Calculated properties

| formula | theory | remark | result |
|---|---|---|---|
| SnF$_4$(001)/K$_2$MgH$_4$(001) | r²SCAN+rVV10 | - | work of separation W$_{sep}$ 0.41 J/m²; minimum distance across the interface d$_{min}$ 2.86 angstrom; interface dipole 3.38 eV |
| P63/mmc WSe2(0001) on P63mc CuI(0001)A | r²SCAN+rVV10 | - | work of separation W$_{sep}$ 0.26 J/m²; minimum distance across the interface d$_{min}$ 2.49 angstrom; interface dipole -0.98 eV |
| a-Ta$_2$O$_5$/GaP interface | r2SCAN | a learned potential made the glass; this method failed its lab check | dielectric film density 6.855 g cm⁻³; electronic contribution to the insulator's dielectric constant 3.909 |
| MgS$_{0.8125}$Se$_{0.1875}$/Ge$_{0.90625}$Sn$_{0.09375}$ heterostructure, coherently strained to (110)-oriented Ge | HSE06 with spin–orbit coupling | this method failed a lab check: barrier for electrons | CBM of Ge$_{0.90625}$Sn$_{0.09375}$ relative to MgS$_{0.8125}$Se$_{0.1875}$ -0.597 eV |